| Crystal | Space group | Functional | Result |
|---|---|---|---|
| Ba₄SiAs₄ | #137 | r²SCAN+rVV10 | principal EFG component V_zz at the As site 19.3 ×10²¹ V/m²; EFG asymmetry parameter η at the As site 0.32; As quadrupolar coupling magnitude 145 MHz; highest-frequency As NQR line 73.9 MHz |
| copper scandium selenide (CuSc₅Se₈) | #216 | DFT (r2SCAN) | m*_DOS (electrons) 0.88 m₀; conduction-band effective DOS at 300 K 2.1e+19 cm^-3; E_CB2 − E_CB1 0.04 eV; effective mass (holes) 1.7 m₀; m_h* (DOS) 4.2 m₀; N_v at 300 K 2.2e+20 cm^-3 |
| potassium lead uranium sulfide (K₂PbUS₄) | #10 | r²SCAN+rVV10 | spacing between the uppermost valence band and the next one of like spin 0.31 eV |
| Nb6PdSn | Cmmm | DFT (r2SCAN) | principal EFG component V_zz at the Pd site 1.31 ×10²¹ V/m²; EFG asymmetry parameter η at the Pd site 0.13; Pd quadrupolar coupling magnitude 20.9 MHz; highest-frequency Pd NQR line 6.25 MHz; principal EFG component V_zz at the Sn site 4.28 ×10²¹ V/m²; EFG asymmetry parameter η at the Sn site 0.19 |
| MnPtCuZn intermetallic | #216 | DFT (r2SCAN) | wavelength of the reflectance dip 540 nm; R_min at the reflectivity dip 51 % |
| La₄As₃Te | #47 | r²SCAN+rVV10 | N(E_F) with SOC 0.28 per eV per atom |
| Mg₅GaSn₄ intermetallic | #123 | DFT (r2SCAN) | CIELAB lightness L* 89; redness (a*) 2; b* value -1; C*_ab 2 |
| Rb₂P₂S₆ | #71 | r²SCAN+rVV10 | shear modulus 8.4 GPa; Young's modulus 21.1 GPa; Poisson's ratio 0.26; crystal density 2.65 g/cm³; bulk modulus (K) 13.9 GPa; elastic anisotropy (universal index) 1.4 |